Simulation summary

Formula & Symmetry & Case & Functional & Remark & Result \\
\hline
Cu₂HgS₂Se₂Si & Fmm2 & - & r²SCAN & - & lowest optical-branch frequency at the BZ center (negative for an imaginary mode) 32.07 cm⁻¹; average lattice thermal conductivity at 300 K 1.301 W/(m K); Tr(κ_L)/3 at 300 K with zero isotopic mass variance 1.316 W/(m K) \\
NZr & P6̄2m & +2.4% biaxial strain in the (0001) plane, other dimensions held & r²SCAN & - & lowest optical-branch frequency at the BZ center (negative for an imaginary mode) 108.4 cm⁻¹ \\
CdHgMg₂Te₄ & P3m1 & -2% biaxial strain in the (0001) plane & GGA-PBEsol & - & lowest optical-branch frequency at the BZ center (negative for an imaginary mode) 20.27 cm⁻¹ \\
K₃P & P6₃/mmc & +3.6% biaxial strain in the (0001) plane & GGA-PBEsol & - & lowest optical-branch frequency at the BZ center (negative for an imaginary mode) 52.07 cm⁻¹ \\
ZnGeAsSb & Cc & - & PET-MAD-S 1.6 (machine-learned potential) & - & lowest optical-branch frequency at the BZ center (negative for an imaginary mode) 67.45 cm⁻¹ \\
Cu₂MnNi & I4/mmm & on the lattice of MnPtCu2 & r²SCAN & - & lowest optical-branch frequency at the BZ center (negative for an imaginary mode) 144.6 cm⁻¹ \\
CrB-type SiY & - & +3% biaxial strain in the (100) plane & r²SCAN & - & lowest optical-branch frequency at the BZ center (negative for an imaginary mode) 144.7 cm⁻¹ \\
wurtzite BeS & P63mc & at 1.5 GPa & GGA-PBEsol & - & lowest optical-branch frequency at the BZ center (negative for an imaginary mode) 155.3 cm⁻¹; average lattice thermal conductivity at 300 K 170.9 W/(m K); κ_ph(300 K) perpendicular to the c axis 176.8 W/(m K); κ_L along the c axis at 300 K 159.3 W/(m K); Tr(κ_L)/3 at 300 K with zero isotopic mass variance 189.1 W/(m K) \\
AgCu₄Pt₄Ti & Pmmm & -4.5% biaxial strain in the (100) plane & EAM (force field) & doubtful: it relaxed to a cell whose proportions differ from the given one's by over 8% & lowest optical-branch frequency at the BZ center (negative for an imaginary mode) 36.87 cm⁻¹ \\
Co₂Ge₂In & P3̄m1 & - & r²SCAN & - & lowest optical-branch frequency at the BZ center (negative for an imaginary mode) 87.57 cm⁻¹ \\
Cu₂GaO₄Sc & P3̄m1 & +1.5% biaxial strain in the (0001) plane & GGA-PBEsol & - & lowest optical-branch frequency at the BZ center (negative for an imaginary mode) 46.69 cm⁻¹; average lattice thermal conductivity at 300 K 12.40 W/(m K); κ_ph(300 K) perpendicular to the c axis 9.938 W/(m K); κ_L along the c axis at 300 K 17.34 W/(m K); Tr(κ_L)/3 at 300 K with zero isotopic mass variance 12.57 W/(m K) \\
S₃Sb₂ & P2₁/c & - & r2SCAN+D3(BJ) & - & lowest optical-branch frequency at the BZ center (negative for an imaginary mode) 28.58 cm⁻¹ \\